Computed values

Q: What does PBEsol on rescaled RPBE geometries give for a S interstitial defect in Co in #225 (ferromagnetic, p(S2) = 1 bar, assuming no compound formation) (remark: not checked against measurements)?
A: The log10 of the equilibrium concentration of dissolved S in atoms per host atom at 100 °C is -15.0, the log10 of the equilibrium concentration of dissolved S in atoms per host atom at 400 °C is -10.6 and the log10 of the equilibrium concentration of dissolved S in atoms per host atom at 800 °C is -8.6.

Q: What does PBEsol on rescaled r2SCAN geometries give for a S interstitial defect in CMo2 in #60 (S pushes one C aside and takes its lattice position, H2S/H2 atmosphere at 1 bar of each gas, barring compound formation) (remark: not checked against measurements; the lowest interstitial has a host atom off its site, which may take a high barrier to reach; in the undisturbed crystal it would dissolve less, bind to vacancies more strongly and perhaps move faster)?
A: The log10 of the equilibrium concentration of dissolved S in atoms per host atom at 100 °C is -42.6, the log10 of the equilibrium concentration of dissolved S in atoms per host atom at 400 °C is -24.8 and the log10 of the equilibrium concentration of dissolved S in atoms per host atom at 800 °C is -16.4.